When a (11-20)-oriented film of Sr2AsI (thickness: approx. 9 Å, indexing: ordered cell, substitution: P for outermost As) is calculated with DFT (r2SCAN), the IP is 3.5 eV.
When the (100) facet of Cs2SnCl4Br2 (I4/mmm) (t_film = 15.0 Å) is calculated with N12, the IP is 6.7 eV.
When the (100) surface of KNaCdSnS4 (I-4) (17.4 Å film) is calculated with DFT (r2SCAN), the IP is 6.3 eV.
When the (11-20) facet of RbScS2 (R-3m) (t_film = 7.6 Å) is calculated with TASK, the IP is 4.6 eV.